formula	symmetry	system	experiment	theory	remark	result
NiOsAl2	P4/mmm	-	-	LDA	doubtful: the cell and its end members may not have kept one structure	mixing energy relative to OsAl and NiAl in the Pm-3m structure -41.18 meV per atom
hcp elemental cadmium	P6_3/mmc	(10-10)-plane biaxial strain: +1.5%	-	r2SCAN	-	mean magnitude of the group velocity on the Fermi surface 13.28 10⁵ m/s; direction-averaged Drude plasma frequency 7.801 eV; (ρλ)_avg over directions 12.69 10⁻¹⁶ Ω m²; mean in-plane stress σ∥ (positive = tensile) 1.416 GPa
trigonal TiSiC2	P3m1	+2% uniaxial deformation along [1-100]	-	PBE	-	ΔE vs. the undeformed cell 3.593 meV per atom; uniaxial normal stress (compression negative) 4.822 GPa
delta-tungsten monocarbide	-	-	a = 2.907, c = 2.837 Å (hexagonal), density = 15.6 g/cm³ (298 K)	PBEsol	-	a-axis length 2.898 angstrom; c 2.827 angstrom; calculated density 15.81 g/cm^3; average nearest-neighbor distance 2.191 angstrom